First-principles data

Within r²SCAN, the (001) surface of Mn2CuAs2O8 [P-1] (12.3 Å film) is found to have an ionization potential (IP) of 5.8 eV.
Within HSE12s+SOC, the (100) facet of barium calcium zinc phosphide (BaCaZnP2) [Cmc21, No. 36] (6.3 Å thick film) is found to have an ionization potential (IP) of 3.8 eV.